Calculated properties

MoI₄···SiHCl₃ precursor complex on the gas-phase silylation pathway to Mo(SiCl₃)I₃ + HI, triplet multiplicity / ωB97X-D3(BJ) / H–I distance (bond formed in the reaction): 3.37 angstrom / H–I Mayer BO (bond made in the reaction): 0.00